DFT results

Compound  System  Theory  Remark  ¹⁷O NMR quadrupolar coupling parameter C_Q [MHz]
a-InGaZnO$_{4}$ (cooling rate 3 K/ps)  O atom (bonded to 3 Ga; 3.09 Å from the defect) at an O vacancy holding one H (charge -1; as H on metal; the missing O was bonded to 2 In, 1 Ga and 1 Zn; nearest metals In at 1.3 Å, In at 2.1 Å, Ga at 2.3 Å, Zn at 2.7 Å and Ga at 3.4 Å)  LAK on r²SCAN geometries  such values missed their lab check; a learned potential made the glass; metals trap two of the electrons, and in HSE06 such forms are almost never as stable as charge +1  3.46